DFT results

formula, symmetry, case, lab value, method, remark, result
Rh₃ReAs₄, Pm, -, -, PBEsol, -, B_0 187 GPa
Ag₉Cu₃Sn₄, Pm, -4.5% biaxial strain parallel to (010), -, PBEsol, -, density of states N(E) averaged over approximately E_F ± 0.4 eV 0.267 states/eV per atom; mean in-plane stress (negative in compression) -7.862 GPa
UCu₂P₂, P3̄m1, +2.25% biaxial strain parallel to (101̄0), -, r²SCAN, -, net magnetic moment μ 0.40 μB/atom
SbSO, I4/mmm, at a pressure of 4 GPa, -, r²SCAN, -, (V − V_0)/V_0 -4.365 %
Sc₄PdPt₃, R3̄m, -, -, r²SCAN, -, crystallographic density D_x 10.16 g/cc; avg. NN distance r_NN 2.838 Å; lattice parameter a 4.652 Å; length of lattice vector c 22.81 Å; d_avg (Pt site to first-shell neighbours) 2.995 Å
CH₃F₂NOS, P1̄, +1% biaxial strain parallel to (100), -, HSE06+D3, -, computed lowest direct bandgap 7.033 eV; strain energy E_s -0.154 meV/atom; mean in-plane stress (negative in compression) 0.160 GPa
Cu₃AsS₄, P4̄3m, +1% biaxial strain parallel to (111), -, PET-MAD-S 1.6 (machine-learned potential), -, strain energy E_s 1.825 meV/atom; mean in-plane stress (negative in compression) 1.529 GPa
Ba₃Ni₂O₆, I4/mmm, -, -, LDA, -, net magnetic moment μ 0.09 μB/atom
IrCuO4, I41md, -, -, PBEsol, -, atomic volume 10.1 Å³ per atom
Ti4Si2CN, P-3m1, -, -, HSE12s, -, B_0 200 GPa
Cu₂FeAlO₄, P3̄m1, -, -, HSE06, "doubtful: the run may have ended in a false, metastable or unconverged electronic or spin state", computed band gap E_g 2.54 eV
Ga₄NP₂As, P3m1, "P3m1 ordering, 10% unlike pairs", -, PET-OMAD-S (machine-learned potential), -, energy difference ΔE with respect to the P3m1 arrangement having 20% dissimilar-atom pairs -2.768 meV/atom
LuCr4Cu3O12, Im-3, -, -, PBEsol, -, net magnetic moment μ 0.30 μB/atom
Sb2S2Se, R-3m, -, -, PET-OMat-S+D3(BJ) (machine-learned potential), -, lowest optical phonon frequency at Γ (imaginary shown as negative) 55.37 cm-1
PdCoNi4, Pmmm, -, -, SevenNet-l3i5 (machine-learned potential), -, enthalpy of formation 0.03 eV atom⁻¹
HfZrTiSiSe₈, I4̄, -, -, AM05, doubtful: it includes the strain energy of another functional's geometry, enthalpy of formation -0.86 eV atom⁻¹
ordered Ge₀.₅Si₀.₅O₂, Fdd2, -, -, PBEsol, -, atomic volume 15.1 Å³ per atom
MgZrPdZn, F4̄3m, -, -, vdW-DF-cx, -, atomic volume 17.0 Å³ per atom
Mg2Hf2Nb, I4/mmm, -, -, r²SCAN, -, density of states N(E) averaged over approximately E_F ± 0.2 eV 0.605 states/eV per atom
La2Zn3In5, C2, -, -, MACE-MPA-0 (machine-learned potential), without LO-TO splitting, ω_max(Γ) 190 cm-1
TiMn₂Se₆, P3̄m1, -, -, r²SCAN, -, density of states N(E) averaged over approximately E_F ± 0.2 eV 0.290 states/eV per atom; degree of spin polarisation around E_F 63.92 %; largest atomic spin magnetic moment 3.385 Bohr magnetons
Rb2K2AuBr2Cl, P2/m, +1.2% biaxial strain in the (001) plane, -, HSE06, -, computed lowest direct bandgap 3.755 eV; strain energy E_s 0.547 meV/atom; mean in-plane stress (negative in compression) 0.213 GPa
HgBr₂ (mercuric bromide), Cmc2₁, at a pressure of 3 GPa, -, SevenNet-l3i5+D3(BJ) (machine-learned potential), -, lowest optical phonon frequency at Γ (imaginary shown as negative) 23.99 cm-1
Al6N5As, R3, "+1% biaxial strain in the (0001) plane, other dimensions held", -, TASK, -, CBM effective mass 0.28 mₑ
MgMoF₆, P6₃/mmc, -, -, r²SCAN, -, atomic volume 13.5 Å³ per atom
Nb₆WSi, Pm3̄, -, -, HSEsol, -, computed band gap E_g 0.00 eV
MoRu₃Si₂, P4/mmm, -, -, LDA, -, enthalpy of formation -0.48 eV atom⁻¹
GeSc4Se7, P-3m1, -, -, r²SCAN+rVV10, -, CBM effective mass 0.90 mₑ
In5Br4I, C2/m, -, -, DD-r²SCANH, -, computed lowest direct bandgap 2.114 eV
FeCoPd₆, P4/mmm, -, -, PBEsol, -, atomic orbital magnetic moment (most magnetic element) 0.071 Bohr magnetons; Poisson's ratio from the Hill-averaged bulk and shear moduli 0.334; polycrystalline P-wave velocity 5.162 km/s; polycrystalline transverse sound velocity 2.579 km/s; Debye characteristic temperature from elastic data 358.7 K
bromellite (beryllium oxide), -, -, band gap = 10.4 eV, LDA, -, computed band gap E_g 7.66 eV
Sr₂CoTaO₆, Fm3̄m, -, -, PBEsol, -, atomic volume 11.6 Å³ per atom